Task: estimate the r2SCAN+D4 result for carbon disulfide in Cmce.
Answer: density 1.62 g/cm³ and energy above competing phases 305 meV/atom
As measured, it has a density of 1.554 g/cm³.